Simulation summary

| crystal | space group | method | result |
|---|---|---|---|
| tetragonal Y2Au2In | P4/mbm, No. 127 | r²SCAN | D_calc 9.74 g/cm^3; decomposition energy ΔEd (compound minus competing phases) -9 meV/atom; E_coh 4.41 eV atom⁻¹; DOS at EF 0.63 per eV per atom |
| triclinic RbBa2Al5Si3O16 | P1, No. 1 | r²SCAN | D_calc 3.39 g/cm^3; decomposition energy ΔEd (compound minus competing phases) 50 meV/atom; E_coh 6.21 eV atom⁻¹ |
| PbHfSiO5 | P-1 | r²SCAN | D_calc 7.71 g/cm^3; decomposition energy ΔEd (compound minus competing phases) 23 meV/atom; E_coh 6.39 eV atom⁻¹ |
| cubic PdCdAs | F-43m, No. 216 | r²SCAN | D_calc 8.23 g/cm^3; decomposition energy ΔEd (compound minus competing phases) 115 meV/atom; E_coh 2.92 eV atom⁻¹; DOS at EF 0.39 per eV per atom |
| trigonal Mg8AlO | P-3m1, No. 164 | r²SCAN | D_calc 2.07 g/cm^3; decomposition energy ΔEd (compound minus competing phases) 120 meV/atom; E_coh 2.49 eV atom⁻¹; DOS at EF 0.32 per eV per atom |
| monoclinic Ti6CN5 | C2/m, No. 12 | r²SCAN | D_calc 5.33 g/cm^3; decomposition energy ΔEd (compound minus competing phases) -6 meV/atom; E_coh 6.78 eV atom⁻¹; DOS at EF 0.34 per eV per atom |
| cubic CoAlSi | F-43m, No. 216 | r²SCAN | D_calc 4.67 g/cm^3; E_coh 4.65 eV atom⁻¹; DOS at EF 0.623 per eV per atom |
| cubic K2TaSbO6 | Fm-3m, No. 225 | r²SCAN | D_calc 6.31 g/cm^3; decomposition energy ΔEd (compound minus competing phases) 13 meV/atom; E_coh 5.27 eV atom⁻¹ |
| SrB2O4 | C2 | r²SCAN | D_calc 3.35 g/cm^3; E_coh 6.53 eV atom⁻¹ |
| tetragonal In3As2P | I-4m2, No. 119 | r²SCAN+rVV10 | D_calc 5.34 g/cm^3; decomposition energy ΔEd (compound minus competing phases) 4 meV/atom; E_coh 3.29 eV atom⁻¹ |
| orthorhombic Pb3Hf2S7 | Pnma, No. 62 | r²SCAN+rVV10 | D_calc 6.75 g/cm^3; decomposition energy ΔEd (compound minus competing phases) 56 meV/atom; E_coh 4.88 eV atom⁻¹ |
| trigonal HgTe4 | P3121, No. 152 | r²SCAN+rVV10 | D_calc 7.20 g/cm^3; decomposition energy ΔEd (compound minus competing phases) 9 meV/atom; E_coh 2.18 eV atom⁻¹ |
| tetragonal Zr10Co9CuSn2Bi8 | P-4, No. 81 | r²SCAN | D_calc 9.60 g/cm^3; E_coh 4.70 eV atom⁻¹ |
| cubic BaSiC | F-43m, No. 216 | r²SCAN | D_calc 4.01 g/cm^3; decomposition energy ΔEd (compound minus competing phases) 690 meV/atom; E_coh 4.46 eV atom⁻¹; DOS at EF 0.24 per eV per atom |
| cubic Ti6OsSi | Pm-3, No. 200 | r²SCAN | D_calc 6.68 g/cm^3; decomposition energy ΔEd (compound minus competing phases) 94 meV/atom; E_coh 5.51 eV atom⁻¹; DOS at EF 0.67 per eV per atom |
| cubic Y6Al2N | Fm-3m, No. 225 | r²SCAN | D_calc 4.50 g/cm^3; decomposition energy ΔEd (compound minus competing phases) 76 meV/atom; E_coh 4.70 eV atom⁻¹; DOS at EF 0.84 per eV per atom |